Computed values

* Mn4Ta2O9 (P-3c1): r2SCAN with independent particles and HSE06's gap, where absorption reaches 1 per μm E(α = 1 μm⁻¹) 4.11 eV
* mercury(II) hydroxide fluoride (#19): r2SCAN with independent particles and HSE06's gap, where absorption reaches 1 per μm (remark: by direct transitions alone, 0.65 eV above the indirect gap) E(α = 1 μm⁻¹) 3.48 eV
* lithium indium telluride (#122): r2SCAN with independent particles and HSE06's gap, where absorption reaches 1 per μm E(α = 1 μm⁻¹) 2.53 eV
* BaGa2O7Sb2 (#155), gap: HSE06, wavelength: 589, thickness: 500: r2SCAN with independent particles and HSE06's gap, where absorption reaches 1 per μm (remark: by direct transitions alone, 0.26 eV above the indirect gap) E(α = 1 μm⁻¹) 4.68 eV
* Pr2CuFeO6 (P21/c), gap: HSE06, wavelength: 589, thickness: 30: r2SCAN+U with independent particles and HSE06's gap, where absorption reaches 1 per μm (remark: by direct transitions alone, 0.43 eV above the indirect gap) E(α = 1 μm⁻¹) 1.87 eV
* AcGaO3 (#221), gap: HSE06, wavelength: 365, thickness: 500: r2SCAN with independent particles and HSE06's gap, where absorption reaches 1 per μm (remark: by direct transitions alone, 0.12 eV above the indirect gap) E(α = 1 μm⁻¹) 5.06 eV
* silver orthoborate (#167), gap: HSE06, wavelength: 589, thickness: 500: r2SCAN with independent particles and HSE06's gap, where absorption reaches 1 per μm (remark: by direct transitions alone, 0.86 eV above the indirect gap) E(α = 1 μm⁻¹) 3.09 eV
* Al2CNOSc (#156): r2SCAN with independent particles and HSE06's gap, where absorption reaches 1 per μm (remark: by direct transitions alone, 0.71 eV above the indirect gap) E(α = 1 μm⁻¹) 4.02 eV
* BaFPZn (#129): r2SCAN+rVV10 with independent particles and HSE06's gap, where absorption reaches 1 per μm (remark: 1.41 eV above the gap) E(α = 1 μm⁻¹) 2.63 eV
* BiCuP2Se6 (#148), gap: HSE06, wavelength: 589, thickness: 500: r2SCAN+rVV10 with independent particles and HSE06's gap, where absorption reaches 1 per μm (remark: by direct transitions alone, 0.29 eV above the indirect gap) E(α = 1 μm⁻¹) 2.23 eV
* BaCoO6Te (#149), gap: own, wavelength: 589, thickness: 500: r2SCAN+U+rVV10 with independent particles and r2SCAN+U+rVV10's gap, where absorption reaches 1 per μm E(α = 1 μm⁻¹) 1.94 eV
* BiAl(BO3)2 (C2), gap: HSE06, wavelength: 589, thickness: 500: r2SCAN with independent particles and HSE06's gap, where absorption reaches 1 per μm (remark: by direct transitions alone, 0.30 eV above the indirect gap) E(α = 1 μm⁻¹) 5.94 eV
* ordered Mg0.2Zn0.8Te (#82): r2SCAN+rVV10 with independent particles and G0W0's gap, where absorption reaches 1 per μm E(α = 1 μm⁻¹) 2.87 eV
* MnO6Sn2 (#136): an independent-particle absorption spectrum (r2SCAN, shifted to HSE06's gap) (remark: by direct transitions alone, 1.16 eV above the indirect gap) E(α = 1 μm⁻¹) 3.63 eV
* yttrium oxytelluride (#139): r2SCAN with independent particles and HSE06's gap, where absorption reaches 1 per μm (remark: by direct transitions alone, 1.40 eV above the indirect gap) E(α = 1 μm⁻¹) 3.05 eV
* Cr8O21 (#2), gap: own, wavelength: 612, thickness: 500: r2SCAN with independent particles and r2SCAN's gap, where absorption reaches 1 per μm (remark: by direct transitions alone, 0.06 eV above the indirect gap) E(α = 1 μm⁻¹) 1.22 eV
* stibioclaudetite (AsO3Sb) (#14): r2SCAN with independent particles and HSE06's gap, where absorption reaches 1 per μm (remark: by direct transitions alone, 0.12 eV above the indirect gap) E(α = 1 μm⁻¹) 4.58 eV
* InO8RbW2 (#164): r2SCAN with independent particles and HSE06's gap, where absorption reaches 1 per μm (remark: by direct transitions alone, 0.15 eV above the indirect gap) E(α = 1 μm⁻¹) 6.49 eV
* sulvanite-type copper tantalum sulfide: r2SCAN with independent particles and HSE06's gap, where absorption reaches 1 per μm (remark: by direct transitions alone, 0.55 eV above the indirect gap) E(α = 1 μm⁻¹) 3.53 eV
* Sr3Cr2O7 (I4/mmm): r2SCAN+U with independent particles and r2SCAN+U's gap, where absorption reaches 1 per μm (remark: 0.40 eV above the gap) E(α = 1 μm⁻¹) 1.07 eV
* Zr2Se3S3 (Pm), gap: own, wavelength: 589, thickness: 500: r2SCAN+rVV10 with independent particles and r2SCAN+rVV10's gap, where absorption reaches 1 per μm (remark: by direct transitions alone, 0.51 eV above the indirect gap) E(α = 1 μm⁻¹) 1.38 eV
* Ca2Ti3O8 (C2/m), gap: HSE06, wavelength: 589, thickness: 500: r2SCAN with independent particles and HSE06's gap, where absorption reaches 1 per μm (remark: by direct transitions alone, 0.24 eV above the indirect gap) E(α = 1 μm⁻¹) 4.70 eV
* CuGaTeS (Cc), gap: own, wavelength: 1000, thickness: 500: r2SCAN with independent particles and HSEsol's gap, where absorption reaches 1 per μm E(α = 1 μm⁻¹) 1.90 eV
* Fe7O12Zn2 (#141): r2SCAN+U with independent particles and r2SCAN+U's gap, where absorption reaches 1 per μm (remark: by direct transitions alone, 2.01 eV above the indirect gap) E(α = 1 μm⁻¹) 2.26 eV